Computed values

gaseous MnCp(CO)(NH3), name: ammine(carbonyl)(cyclopentadienyl)manganese; B2GP-PLYP-D3(BJ)//ωB97X-D3(BJ) (remark: not checked against measurements; a ground state's spin is unsure; spin-contaminated); vertical ionization energy 5.58 eV; adiabatic ionisation energy 4.94 eV; adiabatic EA with the anion optimized to a complex of weakly interacting fragments 0.26 eV
gaseous LaCl2(NiPr2), name: dichloro(diisopropylamido)lanthanum; B2GP-PLYP-D3(BJ)//ωB97X-D3(BJ) (remark: not checked against measurements); vertical ionization energy 7.90 eV; adiabatic ionisation energy 7.31 eV; EA_vert 0.48 eV; AEA 0.88 eV; VDE (anion) 1.09 eV
gaseous ScCp2H, name: bis(cyclopentadienyl)hydridoscandium; ωB97M-V//ωB97X-D3(BJ) (remark: not checked against measurements); vertical ionization energy 8.59 eV; first adiabatic ionization energy (cation relaxes to a rearranged structure) 7.00 eV; AEA 0.30 eV; VDE (anion) 0.34 eV
gaseous Zr(OMe)4(PH3), name: tetramethoxo(phosphine)zirconium; PBE0-D3(BJ)//ωB97X-D3(BJ) (remark: not checked against measurements); vertical ionization energy 8.69 eV; adiabatic ionization potential (cation consists of loosely bound fragments) 7.45 eV
gaseous Cr(CO)4(PMe3), name: tetracarbonyl(trimethylphosphine)chromium; B2GP-PLYP-D3(BJ)//ωB97X-D3(BJ) (remark: not checked against measurements; the double hybrid and the other functionals disagree; this method's vertical and adiabatic electronic energies are in an impossible order, so at least one is poor); vertical ionization energy 8.11 eV
gaseous MgCp(SiMe3), name: (cyclopentadienyl)(trimethylsilyl)magnesium; r2SCAN-D4//ωB97X-D3(BJ) (remark: not checked against measurements); vertical ionization energy 7.65 eV; adiabatic ionisation energy 6.97 eV
gaseous Te(NH2)(NEt2), name: amido(diethylamido)tellurium; r2SCAN-D4//ωB97X-D3(BJ) (remark: not checked against measurements); vertical ionization energy 7.63 eV; AEA 0.60 eV; VDE (anion) 1.63 eV
gaseous TeCl(OtBu), name: (tert-butoxo)chlorotellurium; PBE0-D3(BJ)//ωB97X-D3(BJ) (remark: not checked against measurements); vertical ionization energy 8.12 eV; adiabatic ionisation energy 7.98 eV; EA_vert 0.40 eV; AEA 1.95 eV; VDE (anion) 3.14 eV